* tetragonal La2Gd2Si2O7S3 [I41/amd]: PBEsol, at the ground state's structure estimated depth of the Ce³⁺ 5d level below the conduction band edge 0.34 eV
* monoclinic Li6Cd2ZnSi3Se12 [Pc]: r2SCAN+rVV10 ΔH_f -1.0 eV atom⁻¹
* triclinic Ca17CuMo5ReO36 [P1]: r2SCAN atomic volume 14 Å³/atom
* K2Ba6Ge4Te5 [C2], (132) surface: r2SCAN+rVV10 (remark: perhaps lowered by a distortion) surface energy σ 0.5 J m-2
* orthorhombic BaZnS2 [Pnma]: r2SCAN magnetic moment per atom 0.0 Bohr magnetons per atom
* perovskite YGaO3 [Pnma]: HSE06 calculated band gap 5.8 eV
* HfTi3O8 [Cm]: r2SCAN+rVV10 calculated density 4.99 g/cm3, E_hull (compound itself excluded from the hull) 62 meV atom⁻¹, cohesive energy per atom 7.12 eV atom⁻¹
* triclinic Mg8Mo16O31N [P1]: r2SCAN+U magnetic moment per atom 0.0 Bohr magnetons per atom
* tetragonal TlAg2AlS4 [I-4]: r2SCAN+rVV10 ΔH_f -0.5 eV atom⁻¹
* CsLaNb2O7 [Pmc21]: HSE06 calculated minimum vertical gap between the valence and conduction bands 3.70 eV, calculated band gap with SOC 3.67 eV, calculated density 5.50 g/cm3, E_hull (compound itself excluded from the hull) 6 meV atom⁻¹
* monoclinic RhOsSbTeS2 [P21]: r2SCAN+rVV10 atomic volume 18 Å³/atom
* (201)-oriented monoclinic ordered Mg7Cd3Zn7Te0.5Se17.5 surface [Cm]: r2SCAN (remark: may be polar) surface energy σ 0.5 J m-2